## CuAgGaAlTe4 in C2, #5
DFT-PBEsol results
enthalpy of mixing ΔH_mix from the I-42m end members Cu2GaAlTe4 and Ag2GaAlTe4: 1.166 meV per atom

## CuAg3Ga2Al2Te8 in C2
GAM results
remark: doubtful: it includes the strain energy of another functional's geometry
enthalpy of mixing ΔH_mix from the I-42m end members Cu2GaAlTe4 and Ag2GaAlTe4: 7.946 meV per atom